Computed values

When NbTi3O8 (Immm) is calculated with GGA-PBE (remark: doubtful: it includes the strain energy of another functional's geometry), the E_f is -2.86 eV atom⁻¹. When Ag2BaSe2 (P-3m1) is calculated with AM05, the E_f is -0.86 eV atom⁻¹.